| crystal | space group | system | theory | bulk modulus [GPa] |
|---|---|---|---|---|
| Ta3Mo4 | No. 139 | - | PBEsol | 253 |
| MnNi7 | No. 65 | - | PET-OMat-S (machine-learned potential) | 176 |
| TaNiSi2 | No. 63 | lattice fixed to that of ZrNiSi2 | r²SCAN | 123 |
| ordered HgSn0.5Ge0.5P2 | No. 82 | - | PBEsol | 70 |
| Cd2SeTe | Pmn21 | - | PET-MAD-S 1.6+D3(BJ) (machine-learned potential) | 44 |
| MnGeI4 | No. 12 | - | r2SCAN+rVV10 | 19 |
| InSbS2 | No. 10 | - | PET-MAD-S 1.6 (machine-learned potential) | 37 |
| Cd3SbCl3 | No. 221 | lattice fixed to that of Cd3SbBr3 | r²SCAN | 33 |
| GaHfZr2N4 | No. 10 | - | r²SCAN | 247 |
| Ti4CrFe3 | P4/mmm | - | PET-OMat-S (machine-learned potential) | 161 |
| V2MoFe | No. 225 | - | MACE-MPA-0 (machine-learned potential) | 273 |
| Ta2Ti3Si4 | No. 14 | - | PET-OMAD-S (machine-learned potential) | 166 |
| SrYF5 | No. 71 | - | PET-MAD-S 1.6 (machine-learned potential) | 60 |
| Ag9Li | Pmmm | - | PET-MAD-S 1.6 (machine-learned potential) | 78 |
| TiPdCuIn | No. 216 | - | r²SCAN | 146 |
| Y4AuZn | No. 123 | - | MACE-MPA-0 (machine-learned potential) | 53 |
| ScZrBi | P4/nmm | - | PET-OMat-S (machine-learned potential) | 70 |
| Sc4ZrCd5 | P4/mmm | - | PET-OMAD-S (machine-learned potential) | 75 |
| Ti3MoB4 | No. 166 | - | PET-OMat-S (machine-learned potential) | 191 |
| FeCo4Pd | No. 156 | - | EAM (force field) | 166 |
| Nb2TiZr2N5 | No. 160 | - | MACE-MPA-0 (machine-learned potential) | 273 |
| Lu3SnC | Pm-3m | - | PBEsol | 98 |
| TaAu2 | No. 71 | - | PBEsol | 215 |
| Pb2CN2Cl2 | No. 12 | - | r²SCAN | 40 |